DFT results

Cr3Si-type AlMo3(221) surface was studied in r2SCAN meta-GGA, where its surface energy equals 3.2 J m⁻².

B2 RhMn(100) surface was studied in r2SCAN meta-GGA, where its surface energy equals 2.1 J m⁻².

Within r²SCAN+rVV10, the (10-2) surface of In2ThSe3 [P21/m] is found to have a surface energy of 0.1 J m⁻².

monoclinic P4S4(021) surface [#14] was studied in r²SCAN+rVV10, where its surface energy equals 0.1 J m⁻².

Within r2SCAN meta-GGA, 1T-HfTe2(0001) surface [#164] is found to have a surface energy of 0.0 J m⁻².

A (010)-oriented surface of monoclinic Tm2MgTiO6 (thulium magnesium titanium oxide) [#14] was studied in r2SCAN meta-GGA, where its surface energy equals 1.5 J m⁻².

tetragonal Th4Si3S(001) surface [#139] was studied in r2SCAN meta-GGA, where its surface energy equals 1.0 J m⁻².

monoclinic Zn16GeSi16Sb31(110) surface [#5] was studied in r2SCAN meta-GGA, where its surface energy equals 0.7 J m⁻².

Within r2SCAN meta-GGA, monoclinic Co2Lu2P2N(40-1) surface [#12] is found to have a surface energy of 1.0 J m⁻².

Within r2SCAN meta-GGA, langasite-type TaGa3Sr3Si2O14(02-21) surface is found to have a surface energy of 1.2 J m⁻².

Within r²SCAN+rVV10, NaTl-type GaLi(111) surface is found to have a surface energy of 0.7 J m⁻².

Within r²SCAN+rVV10, a (001)-oriented surface of tetragonal MgCdSn2P4 (magnesium cadmium tin phosphide) [#82] is found to have a surface energy of 0.9 J m⁻².